Calculated properties

Within r²SCAN, the (1-10) surface of Bi4MgO8 (P-1) (remark: perhaps lowered by a distortion) is found to have a surface energy γ of 0.41 J m⁻².
Ti3PdZn2(103) (P4mm, #99) was studied in r²SCAN, where its surface energy γ equals 1.87 J m⁻².
The (110) surface of Ti3Zn3O (Fd-3m) was studied in r²SCAN, where its surface energy γ equals 1.89 J m⁻².
rock-salt ThN(100) was studied in r²SCAN, where its surface energy γ equals 1.25 J m⁻².